Calculated properties

RbLi2F3 (I4/mmm) by PET-MAD-S 1.6 (machine-learned potential) → G_Hill 21.29 GPa, VRH-averaged elastic modulus E 56.08 GPa, elastic tensor component C11 82.10 GPa, elastic tensor component C12 76.75 GPa, elastic tensor component C13 14.18 GPa, elastic tensor component C33 94.51 GPa
Al4P2AsSb (P3m1) by MACE-MPA-0 (machine-learned potential) → G_Hill 34.37 GPa, VRH-averaged elastic modulus E 89.90 GPa, elastic tensor component C11 121.7 GPa, elastic tensor component C12 56.95 GPa, elastic tensor component C13 50.20 GPa, elastic tensor component C33 144.8 GPa
Al4Se3STe2 (Cm) by PBEsol → G_Hill 17.53 GPa, VRH-averaged elastic modulus E 42.66 GPa, Γ-point frequency of the computational cell's topmost phonon branch 444.7 1/cm, enthalpy of mixing ΔH_mix from the I41md end members Al2Se2Te and Al2S2Te 0.596 meV per atom, VRH Poisson's ratio 0.216, aggregate compressional wave velocity VP 3.539 km/s
monoclinic Hf2Co3Si4 (P21/c) by MACE-MPA-0 (machine-learned potential) → G_Hill 101.5 GPa, VRH-averaged elastic modulus E 257.7 GPa, VRH Poisson's ratio 0.269, aggregate compressional wave velocity VP 5.969 km/s, speed of sound (shear waves, polycrystal) 3.355 km/s, elastic Debye temperature θD 470.1 K